Calculated properties

We ran r²SCAN on the (310) surface of BaPd4Sn2 (I4/mcm) and found that its surface energy σ is 0.87 J m⁻². When trirutile magnesium tantalate (temperature: 300, mass of: Ta, mass: 121.8) is calculated with Boltzmann equation in r2SCAN, with Ta's mass set to 121.8, the relative coherence contribution to the lattice thermal conductivity at 300 K (BTE, r2SCAN, one element's mass changed) is 9.14 %, the four-phonon contribution to the total scattering rate of heat-carrying phonons at 300 K with one element's mass modified (BTE, r2SCAN) is 13.2 %, the phonon mean free path at 50% cumulative lattice thermal conductivity at 300 K (BTE, r2SCAN, one element's mass changed) is 22.7 nm, the r2SCAN phonon thermal conductivity in the a direction at 300 K from Boltzmann transport theory with one element's mass artificially altered is 6.85 W m⁻¹ K⁻¹, the b-axis lattice thermal conductivity at 300 K (BTE, r2SCAN) with the atomic mass of one element changed is 6.85 W m⁻¹ K⁻¹ and the κL along c at 300 K (r2SCAN BTE, mass of one atomic species changed) is 6.56 W m⁻¹ K⁻¹. When CaYZn4 (Imm2) is calculated with G0W0 from r2SCAN, the excited-electron lifetime at 2 eV from one-shot GW is 4.6 fs, the G0W0 electron inelastic mean free path at 2 eV is 2.0 nm, the G0W0 electron inelastic mean free path at 5 eV is 0.6 nm, the G0W0 hole lifetime at 2 eV is 2.5 fs and the hot-hole inelastic mean free path λh at 2 eV from one-shot GW is 1.8 nm. When the (10-11) surface plane of ordered Mg0.2Zn0.8O (P3m1) is calculated with r²SCAN (remark: may be polar), the surface energy σ is 1.40 J m⁻². When ordered Hg0.5Zn0.5S (R3m) is calculated with r²SCAN, the G-modulus is 22 GPa and the tensile modulus is 59 GPa. When Tl2SeCl4 (P4/mmm) is calculated with HSEsol, the calculated E_gap is 2.67 eV. When Y2AlGe3 (Pnma) is calculated with r²SCAN, the V/N is 21.1 A^3/atom. When BaHo2NiO5 (Immm) (temperature: 300) is calculated with Boltzmann equation in r2SCAN+U, the mean fractional linewidth ⟨Γ/ω⟩ at T = 300 K from the r2SCAN+U phonon Boltzmann equation is 4.49 % and the proportion of κ_lat due to intermode phonon tunnelling at 300 K (Boltzmann transport, r²SCAN+U) is 12.81 %. When YMgAg (P-62m) is calculated with r²SCAN, the bulk elastic modulus is 62 GPa. When Cu2CdSiTe2S2 (C2) is calculated with r²SCAN, the ρ is 5.25 g/cm³, the decomposition energy (negative if stable) is 58 meV atom⁻¹ and the energy of cohesion is 3.40 eV/atom. We ran r²SCAN on A15 Zr3Au (Pm-3n) and found that its net magnetization is 0.00 μ_B/atom. When NaInSnO4 (Pmc21) is calculated with r2SCAN+rVV10, the ρ is 6.25 g/cm³, the decomposition energy (negative if stable) is -6 meV atom⁻¹ and the energy of cohesion is 4.62 eV/atom.